Relaxed structures from a DFT study of the reaction O-Ta(NtBu)(NMe2)2* + H2O → O-Ta(NtBu)(NMe2)(OH)* + HNMe2 (co-reactant's ligand exchange; following O-H* + Ta(NtBu)(NMe2)3 → O-Ta(NtBu)(NMe2)2* + HNMe2; the grafted Ta is bonded to one O of the surface) on α-cristobalite SiO2(101) with 4.9 single silanols per nm²

They can include metastable forms, forms that only their symmetry keeps from distorting, and reference structures, such as a clean host or a free molecule. Many lattices were held, and may come from another functional. Learned potentials proposed many of the starting structures, and made any amorphous part.

A slab (8 C, 36 H, 3 N, 64 O, 32 Si and 1 Ta atoms), relaxed in r2SCAN+rVV10 with the first 40 atoms held:
144
Lattice="12.8567 0 0 -2.0524 12.6918 0 0 0 25" pbc="T T F"
H 7.08 2.814 6
H 3.353 5.987 6
H -0.375 9.16 6
H 8.755 12.333 6
H 1.73 0.184 6.474
H 10.859 3.357 6.474
H 7.132 6.53 6.474
H 3.405 9.703 6.474
O 5.86 1.102 7.332
O 2.133 4.275 7.332
O 11.262 7.448 7.332
O 7.535 10.621 7.332
Si 6.589 2.542 7.355
Si 2.862 5.715 7.355
Si -0.866 8.888 7.355
Si 8.264 12.061 7.355
Si 2.254 0.295 7.843
O 9.267 0.518 7.774
Si 11.383 3.467 7.843
O 5.539 3.691 7.774
Si 7.656 6.64 7.843
O 1.812 6.864 7.774
Si 3.929 9.813 7.843
O 10.941 10.037 7.774
O 0 2.816 7.898
O 9.129 5.989 7.898
O 5.402 9.162 7.898
O 1.675 12.335 7.898
Si 5.232 0.017 8.345
O 2.383 1.84 8.29
Si 1.505 3.19 8.345
O 11.512 5.013 8.29
Si 10.634 6.363 8.345
O 7.785 8.186 8.29
Si 6.907 9.536 8.345
O 4.058 11.358 8.29
O 7.806 2.577 8.414
O 4.078 5.75 8.414
O 0.351 8.923 8.414
O 9.481 12.096 8.414
Si 10.775 11.237 8.848
Si 9.108 1.719 8.855
O 10.408 2.678 8.865
Si 5.379 4.893 8.854
O 6.682 5.848 8.866
Si 1.651 8.066 8.853
O 2.955 9.018 8.866
O -0.775 12.188 8.868
O 5.252 0.665 9.827
O 1.521 3.823 9.826
O 10.666 7 9.826
O 6.936 10.168 9.826
O 10.52 10.652 10.331
O 8.942 1.149 10.358
O 5.188 4.331 10.358
O 1.453 7.493 10.352
O 9.212 5.309 11.217
O 5.488 8.488 11.237
O 1.749 11.662 11.168
Si 4.596 0.383 11.278
O 0.09 2.13 11.252
Si 0.862 3.556 11.269
Si 9.988 6.731 11.258
Si 6.269 9.91 11.266
O -0.161 4.761 11.611
O 8.956 7.924 11.595
O 5.244 11.106 11.6
O 3.584 1.584 11.666
Si 11.046 10.822 11.85
Si 9.403 1.348 11.901
Si 5.659 4.528 11.896
Si 1.922 7.704 11.888
O -0.338 10.181 11.981
O 7.134 3.922 12.138
O 3.394 7.092 12.134
O 10.876 0.744 12.172
O 9.511 2.913 12.294
O 5.769 6.09 12.301
O 2.035 9.266 12.284
Si 1.181 10.643 12.299
O -1.673 12.378 12.259
O 5.755 0.357 12.405
Si 12.436 1.084 12.392
O 2.025 3.582 12.388
Si 8.682 4.293 12.373
O 11.14 6.748 12.396
Si 4.938 7.472 12.38
O 7.433 9.923 12.391
Si -0.388 5.893 12.746
Si 8.742 9.045 12.746
O 8.34 0.562 12.826
Si 3.344 2.731 12.789
O 4.616 3.735 12.84
O 0.874 6.904 12.833
O 10.027 10.028 12.831
Si 5.044 12.218 12.768
O 1.311 11.38 13.711
O 8.905 5.017 13.822
O 5.122 8.186 13.84
O -0.148 1.741 13.861
H 0.776 1.715 14.161
O 2.957 2.116 14.235
H 9.809 4.968 14.166
O -0.723 5.186 14.178
H 8.677 7.387 14.246
H 6.031 8.218 14.174
O 8.411 8.313 14.165
H 4.758 10.539 14.212
O 4.902 11.494 14.213
H -0.327 4.323 14.345
H 5.708 2.477 14.707
H 3.567 1.559 14.774
H 6.924 1.244 15.098
H -0.943 10.287 15.186
H 10.694 11.542 15.381
C 6.295 2.033 15.513
H 2.329 8.11 15.499
H 0.78 8.954 15.455
Ta 1.525 11.684 15.614
H 6.949 2.813 15.917
C -1.334 11.03 15.89
N 4.514 0.445 16.102
C 1.679 8.794 16.062
N 2.371 10.049 16.335
N -0.307 11.986 16.283
H 3.902 3.042 16.514
H 4.256 9.137 16.54
H 0.368 0.854 16.615
C 5.404 1.465 16.622
H 11.113 10.491 16.756
H 1.369 8.291 16.989
C 1.203 0.348 17.121
C 3.596 9.833 17.08
H 6.954 0.088 17.248
H 4.124 10.774 17.221
H 1.975 1.082 17.347
C 4.568 2.587 17.251
H 5.223 3.368 17.649
C 6.298 0.837 17.697
H 3.963 2.195 18.073
H 3.389 9.392 18.066
H -1.237 12.633 18.067
H 6.925 1.603 18.164
H 5.691 0.361 18.473

A slab (8 C, 36 H, 3 N, 64 O, 32 Si and 1 Ta atoms), relaxed in r2SCAN+rVV10 with the first 40 atoms held:
144
Lattice="12.8567 0 0 -2.0524 12.6918 0 0 0 25" pbc="T T F"
H 7.08 2.814 6
H 3.353 5.987 6
H -0.375 9.16 6
H 8.755 12.333 6
H 1.73 0.184 6.474
H 10.859 3.357 6.474
H 7.132 6.53 6.474
H 3.405 9.703 6.474
O 5.86 1.102 7.332
O 2.133 4.275 7.332
O 11.262 7.448 7.332
O 7.535 10.621 7.332
Si 6.589 2.542 7.355
Si 2.862 5.715 7.355
Si -0.866 8.888 7.355
Si 8.264 12.061 7.355
Si 2.254 0.295 7.843
O 9.267 0.518 7.774
Si 11.383 3.467 7.843
O 5.539 3.691 7.774
Si 7.656 6.64 7.843
O 1.812 6.864 7.774
Si 3.929 9.813 7.843
O 10.941 10.037 7.774
O 0 2.816 7.898
O 9.129 5.989 7.898
O 5.402 9.162 7.898
O 1.675 12.335 7.898
Si 5.232 0.017 8.345
O 2.383 1.84 8.29
Si 1.505 3.19 8.345
O 11.512 5.013 8.29
Si 10.634 6.363 8.345
O 7.785 8.186 8.29
Si 6.907 9.536 8.345
O 4.058 11.358 8.29
O 7.806 2.577 8.414
O 4.078 5.75 8.414
O 0.351 8.923 8.414
O 9.481 12.096 8.414
Si 1.647 8.065 8.848
Si 10.776 11.239 8.842
Si 9.108 1.718 8.854
O 10.408 2.677 8.865
Si 5.379 4.894 8.855
O 6.683 5.847 8.866
O 2.955 9.016 8.868
O -0.773 12.19 8.867
O 5.266 0.671 9.823
O 1.544 3.822 9.828
O 10.651 6.991 9.833
O 6.941 10.154 9.835
O 1.415 7.482 10.337
O 10.533 10.65 10.323
O 8.948 1.128 10.351
O 5.185 4.342 10.362
O 0.119 2.117 11.228
O 1.84 11.617 11.173
Si 4.636 0.364 11.275
Si 0.895 3.538 11.271
O 9.261 5.302 11.284
Si 10.026 6.729 11.295
O 5.54 8.465 11.282
Si 6.33 9.88 11.299
O -0.128 4.733 11.631
O 3.592 1.53 11.675
O 9.004 7.92 11.67
O 5.298 11.065 11.67
Si -1.743 10.823 11.819
Si 9.444 1.319 11.884
Si 5.686 4.506 11.895
Si 1.958 7.65 11.85
O -0.275 10.16 11.905
O 3.429 7.008 11.981
O 10.921 0.706 12.127
O 7.16 3.88 12.084
O -1.59 12.38 12.223
O 9.546 2.881 12.276
O 2.097 9.207 12.27
Si 1.243 10.581 12.268
O 5.807 0.373 12.39
Si 12.476 1.06 12.359
O 2.053 3.537 12.398
Si 8.698 4.252 12.39
O 5.785 6.052 12.361
O 11.215 6.749 12.394
Si 4.94 7.428 12.378
O 7.502 9.9 12.411
O 8.403 0.525 12.832
Si 3.378 2.694 12.785
O 4.656 3.682 12.833
Si -0.337 5.873 12.762
O 0.944 6.861 12.839
Si 8.839 9.071 12.805
O 10.117 10.062 12.834
Si 5.078 12.217 12.782
O 1.328 11.289 13.703
O -0.131 1.709 13.837
O 8.82 4.89 13.879
O 5.068 8.065 13.87
H 4.887 9.007 13.993
H 0.787 1.674 14.15
O 3.028 2.076 14.248
H 9.711 5.073 14.204
O -0.658 5.18 14.201
O 4.851 11.471 14.21
H -0.335 4.281 14.334
O 8.734 8.458 14.298
H 8.024 7.831 14.465
H 3.668 1.501 14.712
H 5.739 2.44 14.764
H 4.239 11.908 14.833
H 7.112 1.341 14.984
H 0.712 8.869 15.28
H -0.95 10.299 15.331
H 2.208 7.955 15.439
H 10.755 11.625 15.423
C 6.404 1.99 15.504
Ta 1.556 11.564 15.595
N 4.768 0.198 16
H 6.982 2.797 15.963
C 1.546 8.658 15.96
C -1.3 11.115 15.973
N 2.27 9.874 16.318
N -0.224 12.05 16.292
H 0.514 0.981 16.549
C 5.625 1.223 16.58
H 4.118 8.907 16.606
H 4.033 2.702 16.712
H 1.135 8.155 16.847
H 11.125 10.666 16.878
H 5.202 12.535 16.995
C 1.349 0.487 17.066
C 3.431 9.582 17.137
H 2.146 1.213 17.214
C 4.754 2.207 17.369
H 3.964 10.499 17.383
C 6.618 0.551 17.534
H 5.377 2.977 17.831
H 7.265 1.302 17.998
H 0.979 0.163 18.051
H 3.136 9.086 18.073
H 4.209 1.682 18.158
H 6.085 0.016 18.325

A slab (8 C, 36 H, 3 N, 64 O, 32 Si and 1 Ta atoms), relaxed in r2SCAN+rVV10 with the first 40 atoms held:
144
Lattice="12.8567 0 0 -2.0524 12.6918 0 0 0 25" pbc="T T F"
H 7.08 2.814 6
H 3.353 5.987 6
H -0.375 9.16 6
H 8.755 12.333 6
H 1.73 0.184 6.474
H 10.859 3.357 6.474
H 7.132 6.53 6.474
H 3.405 9.703 6.474
O 5.86 1.102 7.332
O 2.133 4.275 7.332
O 11.262 7.448 7.332
O 7.535 10.621 7.332
Si 6.589 2.542 7.355
Si 2.862 5.715 7.355
Si -0.866 8.888 7.355
Si 8.264 12.061 7.355
Si 2.254 0.295 7.843
O 9.267 0.518 7.774
Si 11.383 3.467 7.843
O 5.539 3.691 7.774
Si 7.656 6.64 7.843
O 1.812 6.864 7.774
Si 3.929 9.813 7.843
O 10.941 10.037 7.774
O 0 2.816 7.898
O 9.129 5.989 7.898
O 5.402 9.162 7.898
O 1.675 12.335 7.898
Si 5.232 0.017 8.345
O 2.383 1.84 8.29
Si 1.505 3.19 8.345
O 11.512 5.013 8.29
Si 10.634 6.363 8.345
O 7.785 8.186 8.29
Si 6.907 9.536 8.345
O 4.058 11.358 8.29
O 7.806 2.577 8.414
O 4.078 5.75 8.414
O 0.351 8.923 8.414
O 9.481 12.096 8.414
Si 10.775 11.238 8.847
Si 9.108 1.719 8.855
O 10.408 2.678 8.865
Si 5.379 4.893 8.854
O 6.682 5.848 8.865
Si 1.651 8.066 8.852
O 2.955 9.018 8.867
O -0.775 12.189 8.868
O 5.253 0.666 9.827
O 1.522 3.821 9.828
O 10.669 7 9.825
O 6.939 10.169 9.826
O 10.522 10.652 10.33
O 8.937 1.152 10.359
O 5.192 4.332 10.359
O 1.453 7.491 10.351
O 9.225 5.303 11.218
O 5.494 8.484 11.233
O 1.752 11.66 11.162
Si 4.598 0.381 11.277
O 0.086 2.13 11.25
Si 0.864 3.553 11.271
Si 9.994 6.729 11.258
Si 6.273 9.906 11.266
O -0.158 4.759 11.616
O 8.957 7.918 11.594
O 5.246 11.1 11.602
O 3.586 1.579 11.672
Si 11.048 10.822 11.849
Si 9.401 1.345 11.901
Si 5.664 4.529 11.896
Si 1.925 7.703 11.886
O -0.335 10.182 11.98
O 7.14 3.924 12.139
O 3.398 7.091 12.13
O 10.875 0.739 12.166
O 9.512 2.908 12.301
O 5.773 6.09 12.305
O 2.039 9.265 12.28
Si 1.185 10.642 12.294
O -1.674 12.378 12.261
O 5.757 0.352 12.404
Si 12.433 1.083 12.389
O 2.024 3.574 12.393
Si 8.688 4.292 12.375
O 11.147 6.753 12.395
Si 4.942 7.471 12.378
O 7.437 9.919 12.391
Si -0.383 5.896 12.748
Si 8.746 9.041 12.745
O 8.341 0.557 12.828
Si 3.348 2.731 12.792
O 4.619 3.735 12.838
O 0.88 6.904 12.835
O 10.031 10.024 12.83
Si 5.045 12.212 12.769
O 1.318 11.38 13.704
O 8.911 5.018 13.824
O 5.123 8.19 13.837
O -0.153 1.742 13.857
H 0.768 1.708 14.164
O 2.972 2.123 14.245
H 9.818 4.975 14.164
O -0.722 5.194 14.181
H 8.682 7.384 14.247
H 6.032 8.221 14.171
O 8.417 8.31 14.164
H 4.76 10.535 14.213
O 4.903 11.49 14.215
H -0.322 4.333 14.351
H 3.588 1.57 14.778
H 5.659 2.532 14.764
H 6.902 1.291 15.019
H -0.986 10.34 15.181
H 2.272 8.111 15.435
H 0.742 8.984 15.374
H 10.687 11.632 15.37
C 6.289 2.047 15.512
Ta 1.524 11.679 15.609
H 6.959 2.809 15.925
C -1.356 11.098 15.881
C 1.62 8.791 16.002
N 4.547 0.411 16.111
N 2.327 10.023 16.331
N -0.304 12.026 16.271
H 4.2 9.089 16.538
H 0.404 0.917 16.615
C 5.46 1.41 16.632
H 3.944 2.973 16.679
H 11.073 10.574 16.748
H 1.274 8.267 16.904
C 1.236 0.399 17.113
C 3.53 9.761 17.095
H 4.979 12.689 17.098
H 2.024 1.121 17.327
H 4.059 10.689 17.3
C 4.651 2.49 17.36
C 6.415 0.733 17.621
H 5.318 3.258 17.763
H 0.852 0.004 18.066
H 7.078 1.474 18.079
H 3.293 9.27 18.051
H 4.09 2.051 18.189
H 5.853 0.23 18.413

A slab (8 C, 36 H, 3 N, 64 O, 32 Si and 1 Ta atoms), relaxed in r2SCAN+rVV10 with the first 40 atoms held:
144
Lattice="12.8567 0 0 -2.0524 12.6918 0 0 0 25" pbc="T T F"
H 7.08 2.814 6
H 3.353 5.987 6
H -0.375 9.16 6
H 8.755 12.333 6
H 1.73 0.184 6.474
H 10.859 3.357 6.474
H 7.132 6.53 6.474
H 3.405 9.703 6.474
O 5.86 1.102 7.332
O 2.133 4.275 7.332
O 11.262 7.448 7.332
O 7.535 10.621 7.332
Si 6.589 2.542 7.355
Si 2.862 5.715 7.355
Si -0.866 8.888 7.355
Si 8.264 12.061 7.355
Si 2.254 0.294 7.843
O 9.266 0.518 7.774
Si 11.383 3.467 7.843
O 5.539 3.691 7.774
Si 7.656 6.64 7.843
O 1.812 6.864 7.774
Si 3.929 9.813 7.843
O 10.942 10.037 7.774
O 0 2.816 7.898
O 9.129 5.989 7.898
O 5.402 9.162 7.898
O 1.675 12.335 7.898
Si 5.232 0.017 8.345
O 2.383 1.84 8.29
Si 1.505 3.19 8.345
O 11.512 5.013 8.29
Si 10.634 6.363 8.345
O 7.785 8.186 8.29
Si 6.907 9.536 8.345
O 4.058 11.358 8.29
O 7.806 2.577 8.414
O 4.078 5.75 8.414
O 0.351 8.923 8.414
O 9.48 12.096 8.414
Si 9.108 1.721 8.851
O 10.409 2.678 8.865
Si 5.378 4.889 8.852
O 6.679 5.848 8.867
Si 1.652 8.069 8.861
O 2.958 9.019 8.866
Si 10.776 11.238 8.852
O -0.774 12.19 8.868
O 5.273 0.645 9.827
O 1.53 3.833 9.824
O 10.66 7.005 9.824
O 6.914 10.162 9.831
O 5.182 4.281 10.337
O 10.536 10.671 10.344
O 8.93 1.161 10.354
O 1.461 7.545 10.382
O 0.065 2.164 11.226
O 9.147 5.367 11.215
O 1.741 11.673 11.227
Si 4.59 0.393 11.262
Si 0.852 3.581 11.26
Si 9.963 6.767 11.252
O 5.434 8.554 11.298
Si 6.241 9.961 11.282
O 3.561 1.609 11.553
O -0.161 4.795 11.591
O 8.96 7.988 11.579
O 5.259 11.202 11.588
Si 9.393 1.399 11.888
Si 5.634 4.511 11.875
Si 1.901 7.742 11.932
Si 11.037 10.868 11.871
O -0.348 10.238 12.042
O 10.856 0.778 12.162
O 7.111 3.921 12.155
O 5.734 6.085 12.201
O 3.367 7.124 12.194
O 9.518 2.97 12.252
O -1.688 12.432 12.262
O 5.729 0.425 12.409
Si 12.41 1.131 12.376
O 2.004 3.582 12.397
Si 8.654 4.328 12.366
O 11.111 6.758 12.395
Si 4.927 7.469 12.398
O 2.001 9.294 12.385
O 7.415 9.969 12.398
Si 1.168 10.684 12.385
Si 3.327 2.704 12.723
Si -0.414 5.908 12.743
Si 8.728 9.095 12.74
O 8.324 0.651 12.833
O 4.581 3.725 12.824
O 0.838 6.928 12.849
O 10.004 10.086 12.845
Si 5.035 12.3 12.765
O -0.19 1.825 13.833
O 8.886 5.037 13.822
O 1.272 11.501 13.779
O 5.189 8.042 13.898
H 3.242 0.974 14.13
H 0.727 1.789 14.146
O 3.006 1.917 14.116
H 6.12 8.199 14.122
O 8.385 8.341 14.148
H 9.794 4.988 14.157
O -0.753 5.166 14.155
H 8.687 7.428 14.236
O 4.874 11.547 14.172
H -0.413 4.271 14.274
H 1.786 11.178 14.58
H 5.845 2.372 14.701
H 7.541 2.32 15.21
H 3.254 8.929 15.234
H 1.496 8.939 15.368
C 6.536 2.637 15.504
H 6.535 3.727 15.612
C 2.423 9.237 15.879
Ta 4.269 11.566 16.009
H 5.358 8.969 16.089
N 2.443 10.687 16.108
H 3.996 2.18 16.441
H 0.359 10.848 16.425
N 6.114 0.525 16.612
H 7.026 9.322 16.563
C 6.122 1.953 16.811
H 2.483 8.676 16.821
C 5.98 9.378 16.893
C 1.305 11.114 16.918
H 1.337 12.194 17.061
C 4.719 2.407 17.227
N 5.594 10.747 17.212
H 4.706 3.487 17.403
H 8.13 1.968 17.632
H 5.857 8.72 17.765
C 7.127 2.296 17.916
H 1.316 10.63 17.904
H 4.416 1.902 18.148
H 7.152 3.377 18.084
H 7.436 11.289 18.08
C 6.362 11.287 18.316
H 6.047 12.307 18.529
H 6.85 1.805 18.853
H 6.226 10.677 19.221

A slab (8 C, 36 H, 3 N, 64 O, 32 Si and 1 Ta atoms), relaxed in r2SCAN+rVV10 with the first 40 atoms held:
144
Lattice="12.8567 0 0 -2.0524 12.6918 0 0 0 27.5" pbc="T T F"
H 7.08 2.814 6
H 3.353 5.987 6
H -0.375 9.16 6
H 8.755 12.333 6
H 1.73 0.184 6.474
H 10.859 3.357 6.474
H 7.132 6.53 6.474
H 3.405 9.703 6.474
O 5.86 1.102 7.332
O 2.133 4.275 7.332
O 11.262 7.448 7.332
O 7.535 10.621 7.332
Si 6.589 2.542 7.355
Si 2.862 5.715 7.355
Si -0.866 8.888 7.355
Si 8.264 12.061 7.355
Si 2.254 0.295 7.843
O 9.267 0.518 7.773
Si 11.383 3.467 7.843
O 5.539 3.691 7.773
Si 7.656 6.64 7.843
O 1.812 6.864 7.773
Si 3.929 9.813 7.843
O 10.941 10.037 7.773
O 0 2.816 7.898
O 9.129 5.989 7.898
O 5.402 9.162 7.898
O 1.675 12.335 7.898
Si 5.232 0.017 8.345
O 2.383 1.84 8.29
Si 1.505 3.19 8.345
O 11.512 5.013 8.29
Si 10.634 6.363 8.345
O 7.785 8.186 8.29
Si 6.907 9.536 8.345
O 4.058 11.358 8.29
O 7.806 2.577 8.414
O 4.078 5.75 8.414
O 0.351 8.923 8.414
O 9.481 12.096 8.414
Si 1.647 8.065 8.848
Si 10.776 11.239 8.843
Si 9.108 1.718 8.855
O 10.408 2.677 8.865
Si 5.379 4.894 8.855
O 6.683 5.847 8.866
O 2.955 9.016 8.868
O -0.773 12.189 8.868
O 5.268 0.67 9.823
O 1.545 3.82 9.829
O 10.651 6.991 9.832
O 6.941 10.154 9.835
O 1.415 7.483 10.337
O 10.533 10.652 10.324
O 8.945 1.128 10.351
O 5.185 4.344 10.363
O 0.123 2.112 11.231
O 1.845 11.615 11.174
Si 4.639 0.362 11.275
Si 0.896 3.534 11.273
O 9.263 5.299 11.282
Si 10.026 6.727 11.295
O 5.541 8.464 11.284
Si 6.332 9.879 11.3
O -0.128 4.728 11.633
O 3.594 1.528 11.675
O 9.003 7.916 11.672
O 5.298 11.062 11.672
Si -1.743 10.821 11.821
Si 9.444 1.317 11.883
Si 5.687 4.506 11.896
Si 1.956 7.647 11.851
O -0.273 10.161 11.902
O 3.429 7.007 11.98
O 10.921 0.704 12.123
O 7.16 3.881 12.086
O -1.591 12.377 12.229
O 9.545 2.878 12.277
O 2.095 9.203 12.276
Si 1.244 10.58 12.269
O 5.81 0.373 12.391
Si 12.474 1.057 12.361
O 2.054 3.534 12.4
Si 8.7 4.251 12.39
O 5.783 6.052 12.365
O 11.216 6.747 12.392
Si 4.939 7.428 12.379
O 7.505 9.898 12.41
O 8.406 0.521 12.833
Si 3.38 2.692 12.786
O 4.657 3.681 12.835
Si -0.339 5.87 12.763
O 0.944 6.856 12.839
Si 8.839 9.068 12.807
O 10.119 10.056 12.835
Si 5.079 12.214 12.785
O 1.329 11.29 13.703
O -0.136 1.707 13.84
O 8.824 4.89 13.878
O 5.063 8.065 13.871
H 4.889 9.008 13.992
H 0.782 1.673 14.152
O 3.035 2.072 14.249
H 9.716 5.069 14.204
O -0.663 5.179 14.202
O 4.848 11.47 14.213
H -0.347 4.277 14.332
O 8.735 8.455 14.3
H 8.03 7.821 14.465
H 3.684 1.505 14.71
H 5.759 2.443 14.753
H 4.234 11.909 14.833
H 7.133 1.344 14.977
H 0.715 8.876 15.287
H -0.945 10.301 15.323
H 2.214 7.962 15.422
H 10.766 11.633 15.418
C 6.423 1.992 15.494
Ta 1.568 11.568 15.592
N 4.785 0.202 15.99
H 7 2.8 15.953
C 1.559 8.663 15.955
C -1.293 11.117 15.968
N 2.29 9.878 16.304
N -0.213 12.044 16.295
H 4.141 8.902 16.547
H 0.534 0.981 16.556
C 5.644 1.227 16.57
H 4.052 2.707 16.702
H 1.161 8.159 16.846
H 11.128 10.665 16.869
H 5.225 12.543 16.983
C 1.363 0.478 17.074
C 3.471 9.582 17.092
H 2.164 1.199 17.23
H 4.014 10.497 17.322
C 4.773 2.212 17.359
C 6.638 0.555 17.524
H 5.398 2.982 17.819
H 7.282 1.306 17.99
H 3.198 9.09 18.037
H 0.986 0.152 18.054
H 4.23 1.689 18.15
H 6.107 0.016 18.313

A slab (8 C, 38 H, 3 N, 65 O, 32 Si and 1 Ta atoms), relaxed in r2SCAN+rVV10 with the first 40 atoms held:
147
Lattice="12.8567 0 0 -2.0524 12.6918 0 0 0 27.5" pbc="T T F"
H 7.08 2.814 6
H 3.353 5.987 6
H -0.375 9.16 6
H 8.755 12.333 6
H 1.73 0.184 6.474
H 10.859 3.357 6.474
H 7.132 6.53 6.474
H 3.405 9.703 6.474
O 5.86 1.102 7.332
O 2.133 4.275 7.332
O 11.262 7.448 7.332
O 7.535 10.621 7.332
Si 6.589 2.542 7.355
Si 2.862 5.715 7.355
Si -0.866 8.888 7.355
Si 8.264 12.061 7.355
Si 2.254 0.295 7.843
O 9.267 0.518 7.773
Si 11.383 3.467 7.843
O 5.539 3.691 7.773
Si 7.656 6.64 7.843
O 1.812 6.864 7.773
Si 3.929 9.813 7.843
O 10.941 10.037 7.773
O 0 2.816 7.898
O 9.129 5.989 7.898
O 5.402 9.162 7.898
O 1.675 12.335 7.898
Si 5.232 0.017 8.345
O 2.383 1.84 8.29
Si 1.505 3.19 8.345
O 11.512 5.013 8.29
Si 10.634 6.363 8.345
O 7.785 8.186 8.29
Si 6.907 9.536 8.345
O 4.058 11.358 8.29
O 7.806 2.577 8.414
O 4.078 5.75 8.414
O 0.351 8.923 8.414
O 9.481 12.096 8.414
Si 9.108 1.723 8.845
Si 5.378 4.888 8.847
O 10.409 2.678 8.864
O 6.676 5.85 8.866
Si 1.652 8.062 8.855
O 2.953 9.022 8.867
Si 10.778 11.239 8.857
O -0.771 12.189 8.867
O 5.263 0.628 9.837
O 1.545 3.852 9.814
O 10.675 7.019 9.817
O 6.869 10.169 9.838
O 8.923 1.156 10.343
O 5.196 4.253 10.322
O 1.484 7.455 10.345
O 10.543 10.704 10.364
O 0.122 2.157 11.201
O 9.136 5.418 11.205
Si 9.98 6.799 11.248
Si 4.606 0.43 11.293
Si 0.874 3.592 11.25
Si 6.244 10.011 11.319
O 5.414 8.617 11.384
O 1.76 11.717 11.35
O 3.583 1.657 11.561
O -0.174 4.776 11.58
O 8.999 8.036 11.57
O 5.289 11.255 11.698
Si 5.675 4.512 11.846
Si 9.426 1.437 11.855
Si 1.921 7.689 11.889
Si 11.057 10.891 11.892
O -0.338 10.246 12.05
O 10.882 0.791 12.101
O 7.147 3.915 12.135
O 5.795 6.1 12.1
O 9.585 3.015 12.17
O 3.391 7.088 12.205
O 2.008 9.253 12.237
Si 8.687 4.345 12.339
O -1.667 12.454 12.307
O 5.757 0.518 12.426
Si 12.427 1.155 12.356
O 2.029 3.632 12.384
O 11.126 6.762 12.392
Si 4.951 7.44 12.394
O 7.448 10.007 12.398
Si 1.189 10.635 12.422
Si 3.356 2.764 12.72
Si -0.407 5.893 12.732
Si 8.751 9.125 12.746
O 8.359 0.754 12.843
O 4.616 3.777 12.827
O 0.86 6.895 12.826
Si 5.064 12.412 12.826
O 10.026 10.112 12.872
O -0.241 1.919 13.79
O 8.92 5.014 13.811
O 5.234 7.872 13.947
O 1.33 11.229 13.904
O 3.043 2.01 14.133
H 9.832 4.975 14.137
O -0.74 5.147 14.144
O 8.38 8.348 14.133
H 3.263 1.07 14.188
H 0.625 1.824 14.21
H -0.46 4.224 14.217
H 6.163 8.02 14.188
H 8.756 7.468 14.257
O 4.922 11.745 14.28
H 4.114 10.321 14.424
H 3.907 8.829 14.795
O 3.452 9.687 14.795
H -1.583 12.343 15.014
H 2.078 7.846 15.114
H 4.273 12.015 15.055
Ta 1.732 10.848 15.807
H 10.766 10.985 16.016
C -1.899 12.061 16.021
H 4.503 1.177 16.147
H 1.809 1.618 16.152
H 0.936 7.127 16.23
C 1.811 7.789 16.169
H 10.026 12.585 16.255
N 3.378 11.982 16.39
N 0.411 11.754 16.594
H 6.174 1.236 16.737
H 2.631 7.302 16.718
N 1.49 9.097 16.729
C 5.226 0.682 16.796
H 4.54 10.318 16.985
C -0.795 12.395 17.034
C 1.468 1.221 17.11
H 5.326 11.891 17.217
C 4.369 11.356 17.275
H 0.537 1.723 17.391
H 4.854 0.748 17.828
H 2.229 1.462 17.857
H -0.167 8.424 17.872
C 0.806 8.922 18.002
H 4.034 11.375 18.321
H -1.43 10.817 18.39
C -1.21 11.886 18.421
H 0.646 9.883 18.486
H 1.409 8.292 18.671
H 10.75 12.41 18.764
H -0.411 12.058 19.148
